Calculated properties

Q: What does PBEsol give for Co₃BaO₄ [Cmmm]?
A: The volume is 14.3 Å³ per atom.

Task: estimate the r2SCAN result for NbK₂Cl₂Br₄ [C2/m].
Answer: cell length a 12.27 Å, unit cell dimension b 7.434 Å, length of lattice vector c 7.546 Å, D_calc 3.424 g/cc, mean distance to the closest neighbouring atom 2.667 Å and angle between the a and c axes of the conventional cell 127.7 deg

Task: estimate the PBEsol+D3(BJ) result for AuBa₂N [Cmcm] (remark: doubtful: it includes the strain energy of another functional's geometry).
Answer: formation enthalpy -0.56 eV/atom

Task: estimate the PET-OMat-S (machine-learned potential) result for ordered Hg₀.₆Cd₀.₄Te [R-3m].
Answer: volume 29.1 Å³ per atom

Task: estimate the HSE06 result for NiMoNb₂ [Fm-3m].
Answer: Hill-averaged Poisson ratio 0.366, longitudinal sound velocity v_l (polycrystalline) 5.725 km s⁻¹, transverse elastic wave velocity in the polycrystal 2.628 km s⁻¹ and Debye characteristic temperature from elastic data 353.9 K

Task: estimate the PBEsol result for ordered Cd₀.₆Hg₀.₄Se₀.₈Te₀.₂ [Imm2].
Answer: min. optical phonon freq. at Γ (imag. as negative) 21.63 1/cm

Task: estimate the PBEsol result for AuCoBa₂N [P4/mmm] (under biaxial strain of +1% in the (001) plane).
Answer: volume 22.8 Å³ per atom

Q: What does r²SCAN+rVV10 give for C₁₂H₁₂F₁₂ [P-1]?
A: The formation enthalpy is -0.92 eV/atom.

Q: What does HSE06+BSE give for C₂H₆Hg [P2₁/c] (applied [001]–[010] shear of +1.12%)?
A: The binding energy E_b of the lowest-energy direct exciton is 1.327 eV, the energy of the lowest optically active exciton is 4.543 eV and the refractive index at λ = 589 nm from the Bethe–Salpeter equation is 1.898.

Q: What does vdW-DF2 give for chalcopyrite ZnGeP2 [I-42d] (-1.5% biaxial strain in the (110) plane)?
A: The effective mass of electrons is 0.05 m0.

Q: What does PBEsol give for Ti₃CrP₄ [P2/m] (remark: not the ground state)?
A: The volume is 14.6 Å³ per atom.

Q: What does MS0 give for CoGaF₆ [R-3] (10 GPa)?
A: The magnetic moment per atom is 0.50 μB/atom.